Calculated properties

| Crystal | System | Functional | Remark | Result |
|---|---|---|---|---|
| cubic ZnS (F-43m) doped with Br on 3.12% of the S sites (8.0×10²⁰ cm⁻³) | periodic array of neutral dopants, at the undoped r2SCAN lattice, no spin-orbit coupling | HSE06 on r2SCAN geometries | not checked against measurements; the Fermi level is uncertain; the sampled k-points may miss some valleys | EF − E_CBM 1.046 eV |
| nitrided SiO₂ on the (0001) and (000-1) faces of 4H-SiC | O vacancy (charge 0; 3.4 Å into the amorphous SiO2 from the interface at the C face (000-1) of 4H-SiC; nearest its centre are Si at 1.2 Å, Si at 1.4 Å and O at 2.2 Å) in a stack | PBEsol on HSE06 geometries | atoms' shifts narrowly missed their lab check; one small model of the interface | initial-state contribution to the defect-induced Si 2p binding-energy shift of an atom 1.2 Å from the defect's center -0.05 eV; initial-state contribution to the defect-induced Si 2p binding-energy shift of an atom 1.4 Å from the defect's center -0.10 eV; initial-state contribution to the defect-induced O 1s binding-energy shift ΔEB of an individual atom 2.2 Å from the defect center (algebraically lower of 2 distinct shifts at that distance) 0.02 eV; defect-induced initial-state O 1s binding-energy shift for one atom 2.2 Å from the defect center (higher-valued of 2 site types at that distance) 0.25 eV; initial-state contribution to the defect-induced O 1s binding-energy shift of an atom 2.3 Å from the defect's center 0.08 eV; initial-state contribution to the defect-induced O 1s binding-energy shift ΔEB of an individual atom 2.5 Å from the defect center (algebraically lower of 2 distinct shifts at that distance) -0.04 eV |